## In2Ga2As3P [No. 156], +2% biaxial strain in the (10-10) plane
GFN1-xTB (tight binding) results
ΔE vs. the undeformed cell: 6.668 meV/atom
mean biaxial stress (tension positive): 2.151 GPa

## FeSi-type RuSi, +3% biaxial strain in the (001) plane
PET-MAD-S 1.6 (machine-learned potential) results
ΔE vs. the undeformed cell: 14.97 meV/atom
mean biaxial stress (tension positive): 6.128 GPa

## B6N5P [No. 8], +2% biaxial strain in the (010) plane
r²SCAN results
ΔE vs. the undeformed cell: 13.68 meV/atom
mean biaxial stress (tension positive): 15.39 GPa

## Pb4SnS4Te [No. 160], +1.5% uniaxial strain along [010]
PBEsol results
ΔE vs. the undeformed cell: 1.151 meV/atom
tension-positive uniaxial stress: 0.913 GPa

## IrCoSi2 [No. 4], +2.4% uniaxial strain along [001]
PET-OMAD-S (machine-learned potential) results
ΔE vs. the undeformed cell: 2.771 meV/atom
tension-positive uniaxial stress: 2.926 GPa

## PtNi5 [No. 65], +1% uniaxial strain along [001]
MACE-MPA-0 (machine-learned potential) results
ΔE vs. the undeformed cell: 0.589 meV/atom
tension-positive uniaxial stress: 1.624 GPa

## BaAl4 [I4/mmm], -4.5% biaxial strain in the (100) plane, other dimensions held
PET-MAD-S 1.6 (machine-learned potential) results
ΔE vs. the undeformed cell: 44.94 meV/atom
mean biaxial stress (tension positive): -7.555 GPa

## ZrTiO4 [I-4m2], -1.6% biaxial strain in the (001) plane
PET-OMAD-S (machine-learned potential) results
ΔE vs. the undeformed cell: 5.672 meV/atom
mean biaxial stress (tension positive): -4.441 GPa

## 4H-BaRuO3, +3% biaxial strain in the (0001) plane
CHGNet 0.3.0 (machine-learned potential) results
ΔE vs. the undeformed cell: 9.749 meV/atom
mean biaxial stress (tension positive): 3.612 GPa

## Pb2ZrTiO6 [No. 99], +1% uniaxial strain along [110], other dimensions held
CHGNet 0.3.0 (machine-learned potential) results
ΔE vs. the undeformed cell: 0.721 meV/atom
tension-positive uniaxial stress: 1.640 GPa

## RbZn4As3 [No. 123], -1.6% uniaxial strain along [110]
CHGNet 0.3.0+D3(BJ) (machine-learned potential) results
ΔE vs. the undeformed cell: 0.598 meV/atom
tension-positive uniaxial stress: -0.523 GPa

## 14H-SiC, +0.8% uniaxial strain along [1-100]
PBEsol results
ΔE vs. the undeformed cell: 0.932 meV/atom
tension-positive uniaxial stress: 3.669 GPa

## WTeSe, nanosheet, +0.75% biaxial strain in its plane
Stillinger-Weber (force field) results
ΔE vs. the undeformed cell: 1.503 meV/atom
average in-plane stress σ2D (+ tensile, − compressive): 0.932 N/m

## Sb2As2Se3Te3 [No. 6], +2.4% uniaxial strain along [100], other dimensions held
PBE+D3(BJ) results
ΔE vs. the undeformed cell: 2.414 meV/atom
tension-positive uniaxial stress: 1.153 GPa

## RuAl2 [I4/mmm], +0.5% biaxial strain in the (001) plane
MACE-MPA-0 (machine-learned potential) results
ΔE vs. the undeformed cell: 0.679 meV/atom
mean biaxial stress (tension positive): 1.560 GPa

## wurtzite BP, +3% uniaxial strain along [11-20], other dimensions held
PBE results
ΔE vs. the undeformed cell: 12.37 meV/atom
tension-positive uniaxial stress: 11.06 GPa

## Ge2Bi2Te5 [Cm], +1.5% uniaxial strain along [100]
PET-MAD-S 1.6 (machine-learned potential) results
ΔE vs. the undeformed cell: 1.022 meV/atom
tension-positive uniaxial stress: 0.661 GPa

## IrCo5 [Cmmm], -3% uniaxial strain along [100], other dimensions held
MACE-MPA-0 (machine-learned potential) results
ΔE vs. the undeformed cell: 11.05 meV/atom
tension-positive uniaxial stress: -10.43 GPa

## RuNiGaAl [No. 99], -1% biaxial strain in the (001) plane
PET-OMAD-S (machine-learned potential) results
ΔE vs. the undeformed cell: 2.507 meV/atom
mean biaxial stress (tension positive): -3.201 GPa

## ZnGeN2 [No. 160], -1.6% biaxial strain in the (0001) plane
PBE results
ΔE vs. the undeformed cell: 6.538 meV/atom
mean biaxial stress (tension positive): -5.515 GPa

## AlPO4 tridymite [No. 186], +2.4% biaxial strain in the (0001) plane, other dimensions held
PBE+D4 results
ΔE vs. the undeformed cell: 16.69 meV/atom
mean biaxial stress (tension positive): 5.943 GPa

## ScInAlN3 [No. 156], -4.5% uniaxial strain along [1-100], other dimensions held
PET-OMAD-S (machine-learned potential) results
ΔE vs. the undeformed cell: 29.60 meV/atom
tension-positive uniaxial stress: -20.92 GPa

## TlTi5S8 [No. 12], -1.2% biaxial strain in the (001) plane
PET-OMAD-S (machine-learned potential) results
ΔE vs. the undeformed cell: 1.616 meV/atom
mean biaxial stress (tension positive): -1.273 GPa

## C [No. 227], +2.4% biaxial strain in the (001) plane
PET-MAD-S 1.6 (machine-learned potential) results
ΔE vs. the undeformed cell: 20.79 meV/atom
mean biaxial stress (tension positive): 24.02 GPa

## Ga2AlN3 [No. 156], -1.2% uniaxial strain along [11-20]
PET-MAD-S 1.6+D3(BJ) (machine-learned potential) results
ΔE vs. the undeformed cell: 1.578 meV/atom
tension-positive uniaxial stress: -3.849 GPa

## In2GaAs3 [No. 44], +2% biaxial strain in the (001) plane, other dimensions held
SevenNet-l3i5 (machine-learned potential) results
ΔE vs. the undeformed cell: 7.593 meV/atom
mean biaxial stress (tension positive): 2.101 GPa

## K2NaGaAs2 [No. 72], -2% biaxial strain in the (001) plane
PET-OMat-S (machine-learned potential) results
ΔE vs. the undeformed cell: 3.102 meV/atom
mean biaxial stress (tension positive): -0.932 GPa

## Ti2TaWCo8 [No. 160], +2% biaxial strain in the (0001) plane
SevenNet-0 (machine-learned potential) results
ΔE vs. the undeformed cell: 8.685 meV/atom
mean biaxial stress (tension positive): 5.452 GPa

## B1 NaH, -1% biaxial strain in the (001) plane
PBEsol results
ΔE vs. the undeformed cell: 0.528 meV/atom
mean biaxial stress (tension positive): -0.575 GPa

## Ga2AlSb3 [No. 156], +1.6% biaxial strain in the (0001) plane
PBE results
ΔE vs. the undeformed cell: 4.712 meV/atom
mean biaxial stress (tension positive): 1.589 GPa

## ordered Ge0.75Si0.25 [No. 156], +4.5% shear strain between [0001] and [11-20]
SCAN results
ΔE vs. the undeformed cell: 6.509 meV/atom
shear stress τ: 2.121 GPa

## HfZr2S6 [No. 164], -1.5% biaxial strain in the (0001) plane
PBEsol results
ΔE vs. the undeformed cell: 6.471 meV/atom
mean biaxial stress (tension positive): -3.664 GPa